Within ωB97M-V//ωB97X-D3(BJ), gaseous PdCpF (name: (cyclopentadienyl)fluoropalladium) (remark: not checked against measurements; a ground state's spin is unsure) is found to have a VIE of 8.28 eV, an adiabatic ionization potential of 7.91 eV, an EA_vert of 1.74 eV and an AEA of 2.15 eV.

Within rev-vdW-DF2, CH2CHO(a) → CH2CO(a) + H(a) on the Ru(0001) facet (remark: this method missed its lab check) is found to have an E_TS − E_IS, with the adsorbed reactant as initial state of 0.22 eV.

SiCl3I(ads) → SiCl3(ads) + I(ads) on TiSi(210) (Si termination, b < c < a setting) was studied in r2SCAN+rVV10//rev-vdW-DF2 (remark: the same calculation in rev-vdW-DF2 missed its lab check), where its E_TS − E_IS, with the adsorbed reactant as initial state equals 0.24 eV and its apparent activation barrier, referenced to the gas-phase reactant equals -0.60 eV.

Within HISS, O vacancy in the vicinity of the a-InGaZn4O7/a-Al2O3 interface (1.3 Å into the amorphous Al2O3 from interface 2, at a site bonded to 2 Al + 1 In) (remark: one site in one model; shallow levels aren't counted; includes a wider rearrangement of the stack; a lower structure may be missing) is found to have a thermodynamically stable charge state for all Fermi levels in the gap of amorphous InGaZn4O7 of 2 e.

An O atom (bonded to 4 Zn at 1.99 to 2.12 Å) in amorphous In-Zn oxide (In:Zn = 1:5) (defect-free, quenched sample 1) was studied in LAK on r2SCAN geometries (remark: such values missed their lab check; a learned potential made the glass), where its ¹⁷O C_Q equals -2.20 MHz.

Within binary-encounter-Bethe (BEB) theory on Hartree-Fock orbitals with an ωB97M-V threshold, gaseous SnH2(OH) (name: dihydrido(hydroxo)tin) (remark: not checked against measurements) is found to have a peak electron-impact TICS of 6.44 Å² and an electron kinetic energy at the ionisation cross-section peak (E_peak) of 68 eV.

Within PBEsol + Boltzmann transport, Heusler LuCu2In (remark: the same calculation in r2SCAN missed its lab check) is found to have a phonon-limited electrical resistivity at 295 K of 13.8 μΩ·cm, a phonon-limited electrical resistivity at 373 K of 17.5 μΩ·cm and a phonon-limited electrical resistivity at 673 K of 31.0 μΩ·cm.

Si on O's site in rhombohedral YOF in R-3m was studied in r2SCAN (remark: this charge state isn't settled), where its silicon Bader net charge at a total defect charge of +6 equals 3.30 e, its silicon Bader net charge at a total defect charge of +2 equals 0.52 e, its silicon Bader net charge at a total defect charge of +1 equals -0.15 e, its silicon Bader net charge at a total defect charge of -1 equals -1.38 e, its silicon Bader net charge at a total defect charge of -2 equals -1.84 e and its silicon Bader net charge at a total defect charge of -3 equals -1.87 e.

(1,5-cyclooctadiene)(ethylcyclopentadienyl)iridium adsorbed on Ir(111), with a quarter layer of O in fcc hollows (2×2) (coverage 0.98 per nm², intact) was studied in r2SCAN+rVV10, where its surface preparation energy (distortion to the adsorption geometry) equals 0.12 eV, its adsorbate distortion energy equals 1.38 eV, its interaction energy between the deformed adsorbate and the deformed surface equals -3.24 eV and its nonlocal dispersion component of E_ads equals -1.09 eV.

Within harmonic transition-state theory on r2SCAN+rVV10//rev-vdW-DF2, Rh(cyclo-C(CH2)CHCHCHCH)* → Rh* + cyclo-C(CH2)CHCHCHCH* on Rh(111) (remark: the same calculation in rev-vdW-DF2 missed its lab check on barriers; the saddle has no imaginary mode on a rigid slab; the slab's lower magnetic state isn't used) is found to have a log10 of the forward rate constant in s⁻¹ at 200 °C of 8.6, a log10 of the forward rate constant in s⁻¹ at 300 °C of 9.3, a log10 of the forward rate constant in s⁻¹ at 400 °C of 9.9 and a log10 of the reverse rate coefficient in s⁻¹ per surface site at 300 °C, for unit coverages of the reacting species of 9.5.

A defect pair of a Si vacancy defect and Ga at the Si position (v_Si–Ga_Si) in zinc-blende SiGe in No. 216 (an ordered alloy, net spin 1 μB at charge 0 and 0 μB at charge -1) was studied in r2SCAN + one-dimensional multiphonon theory with HSE06 coupling (remark: the same atoms are lower as another defect; the spin is unsure; may be a broken-symmetry spin state; from an extrapolated curve; other routes probably dominate; such values missed their lab check badly, and real capture can be far faster), where its direct nonradiative multiphonon hole capture cross section at room temperature, initial charge state -1 equals 1.5e-14 cm².

Cu on Si's site in CoSi in P213 was studied in RPBE (remark: not checked against measurements), where its E_f − E_f,min for Cu sites, Co-rich limit bounded by zero native defect formation energy equals 0.00 eV, its E_f − E_f,min for Cu sites, Si-rich limit bounded by zero native defect formation energy equals 1.84 eV and its formation energy relative to the most stable Cu site, at the midpoint of the chemical potential range equals 0.12 eV.